DFT results

r2SCAN meta-GGA predicts that CaSn2F6 (C2/c) has a number of electrons in occupied 5s states per Sn atom of 1.6, a DOS-weighted average of E − E_VBM over occupied Sn 5s states of -3.50 eV, a number of electrons in occupied 5p states per Sn atom of 0.9, a DOS-weighted average of E − E_VBM over occupied Sn 5p states of -3.50 eV, a number of electrons in occupied 2p states per F atom of 5.7 and a DOS-weighted average of E − E_VBM over occupied F 2p states of -4.11 eV. r2SCAN meta-GGA gives Cr4MoZr (F-43m, #216) (remark: With all its spins parallel, the crystal lies 2.7 meV per spin above this order in r2SCAN, which is far less than in the model. So its spins don't follow the model, and none of these values can be relied on) an average chromium spin moment with its induced spin polarisation included of 0.78 μ_B. r2SCAN meta-GGA predicts that Ag2AuZn4 (Cmmm, #65) has a DOS(EF) of 0.25 per eV per atom. r2SCAN meta-GGA gives ordered Zr0.75Ti0.25Te (Pmn21, #31) a nearest-neighbour Ti–Te distance of 2.80 Å and a nearest-neighbour Zr–Te distance of 2.87 Å. r2SCAN meta-GGA predicts that Zr3Ni20B6 (Fm-3m) has a 450 nm reflectance of 50 %, a 550 nm reflectance of 58 %, a 633 nm reflectance of 56 % and a 650 nm reflectance of 57 %. HSE06 hybrid DFT gives ordered K0.5Na0.5S (P-62m, #189) a theoretical E_gap of 2.25 eV. r2SCAN meta-GGA gives Ge3La2PtZn4 (P-4m2, #115) a bulk resistivity times mean free path along the axis where the product is largest of 40.0 ×10⁻¹⁶ Ω m². r2SCAN meta-GGA predicts that CeLaO2Te (I4mm, #107) has a theoretical direct gap Eg^dir of 0.65 eV and a theoretical E_gap with SO coupling of 0.60 eV. r2SCAN+rVV10 gives AsCl6PbRb (P312, #149) a splitting of the top two valence bands of 0.20 eV. r2SCAN meta-GGA gives As4HfNi2Pd2Zr2 (Pm, #6) a number of electrons in occupied 4d states per Pd atom of 9.2, an EF-referenced center of mass of the occupied Pd 4d partial DOS of -3.71 eV, a number of electrons in occupied 4s states per As atom of 1.5, an EF-referenced center of mass of the occupied As 4s partial DOS of -12.21 eV, a number of electrons in occupied 4p states per As atom of 3.8 and an EF-referenced center of mass of the occupied As 4p partial DOS of -4.32 eV. r2SCAN meta-GGA gives Mn2Si6V (C222, #21) a ΔHf of -0.26 eV atom⁻¹. r2SCAN meta-GGA predicts that Ca2GeNi2 (C2/c, #15) has a DOS(EF) of 0.57 per eV per atom.